Computed values

## chalcostibite-type CuSbSe2(015) surface
r²SCAN+rVV10 results
surface energy per unit area: 0.4 J m-2

## monoclinic Ba3O4Sn(011) surface (#14)
r2SCAN results
surface energy per unit area: 0.5 J m-2

## cubic NSc3Tl(111) surface (#221)
r²SCAN+rVV10 results
surface energy per unit area: 2.0 J m-2

## monoclinic Co2Fe8Si(601) surface (#12)
r2SCAN results
surface energy per unit area: 2.4 J m-2

## LiMgPdAl (F-43m), (100) surface
r2SCAN results
surface energy per unit area: 1.2 J m-2

## A15 Nb3Te(321) surface
r2SCAN results
surface energy per unit area: 1.8 J m-2

## cubic GeNi7Si16(331) surface (#225), spin-paired calculation
r2SCAN results
surface energy per unit area: 1.0 J m-2

## monoclinic CuScTe2(201) surface (#12)
r²SCAN+rVV10 results
surface energy per unit area: 0.4 J m-2